First-principles data

| Compound | Space group | Theory | Bulk modulus B [GPa] |
|---|---|---|---|
| trigonal Pt$_{3}$Te$_{4}$ | P$\bar{3}$m1, #164 | r2SCAN+D4 | 80 |